* CdZn3Se4 (space group P-43m): r²SCAN hydrogenic donor ionization energy E_D 18.0 meV, hydrogenic donor radius 40.9 Å, static dielectric constant for point-charge screening 9.7
* olivine-type Mg2SiS4 (space group #62), (121) facet: r²SCAN surface energy 0.56 J m⁻²
* cubic yttrium zirconate (space group #227): HSE06 calculated energy band gap 4.42 eV
* orthorhombic cesium copper oxide (CsCuO) (space group #63): r²SCAN+rVV10 compression modulus 24 GPa
* LiAl12 (space group I4/mmm): r²SCAN mean atomic volume 17.3 A^3/atom
* double perovskite bismuth nickel manganese oxide (space group #14): r²SCAN elastic shear modulus 67 GPa, E 176 GPa
* triclinic calcium carbonate (space group #2): r²SCAN hole polaron level depth (ε_pol − E_VBM) 2.46 eV, E_ST(h⁺) 1.086 eV
* rhombohedral nickel oxide (Ni15O16) (space group #166), (10-14) facet, slab: large: learned potential, on a structure that it relaxed and DFT didn't MLIP adsorption energy of COOH at the MLIP-relaxed geometry, without DFT relaxation -2.44 eV, MLIP adsorption energy of HCOO at the MLIP-relaxed geometry, without DFT relaxation -0.56 eV, adsorption energy of COOH relative to that of HCOO from a machine-learned interatomic potential (geometry optimized with the potential, not with DFT) -1.887 eV
* Cu7Ag (space group Fm-3m), interstitial Be: r²SCAN binding energy E_b of one inserted Be atom -1.26 eV, ΔV on adding one Be atom 11.7 Å3, net spin moment change of the simulation cell after inserting one beryllium atom 0.00 Bohr magnetons
* monoclinic zirconium tantalum nitride (Zr3TaN2) (space group #11): r²SCAN magnetic moment per atom 0.00 μB per atom
* monoclinic Nd(OH)2Br (space group #11): HSE06 (remark: 4f levels left out) calculated direct band gap 5.43 eV, calculated band gap with SOC 5.29 eV
* α-ZrPt, (131) facet: r²SCAN surface energy 1.91 J m⁻²
* orthorhombic lanthanum silver telluride (La5AgTe4) (space group #71): r²SCAN+rVV10 mean atomic volume 33.2 A^3/atom
* tetragonal magnesium iron gallium oxide (MgFeGaO4) (space group #91), neutral vacant O site: r²SCAN+U total magnetic moment difference (cell with one vacancy minus perfect cell) 0.00 Bohr magnetons
* triclinic lithium nickel tin oxide (Li4Ni3Sn5O16) (space group #1): HSE06 formation energy -1.66 eV atom⁻¹
* monoclinic calcium lanthanum titanium oxide (CaLa2TiO6) (space group #14): HSE06 formation energy -3.41 eV atom⁻¹
* triclinic potassium tetrasilicate (space group #2), neutral vacant O site, oxygen-rich environment: r²SCAN E_form 5.36 eV
* BaMg6Zn4 (space group P-6m2): r²SCAN formation energy -0.15 eV atom⁻¹
* BiZrO4 (space group P2/c): G0W0 with spin-orbit coupling calculated energy band gap 1.06 eV
* Zr2RuOs (space group Fm-3m), (331) surface: r²SCAN E_vac − E_F 3.93 eV
* cubic niobium zinc nitride (Nb3Zn3N) (space group #227), element: N: r²SCAN, harmonic lowest Γ-point optical phonon frequency (r2SCAN, negative if imaginary) 93 cm^-1, ω_max(Γ) (r2SCAN, no LO-TO splitting) 572 cm^-1, lowest r2SCAN phonon frequency at zone-boundary points q = G/2 (negative if imaginary) 80 cm^-1, softest unstable phonon frequency calculated with the r2SCAN functional (negative, or 0 if there is none) 0 cm^-1, maximum phonon frequency (r2SCAN) 572 cm^-1, mean vibrational frequency from the r²SCAN functional 225 cm^-1
* monoclinic Ag3SbTe2S2 (space group #5): HSE06 calculated energy band gap 0.97 eV
* hexagonal molybdenum phosphide (space group #187), (10-11) facet: r²SCAN surface energy 2.11 J m⁻²
* MgZn2As2 (space group P-3m1), neutral Zn vacancy, Zn-rich: r²SCAN+rVV10 E_form 0.94 eV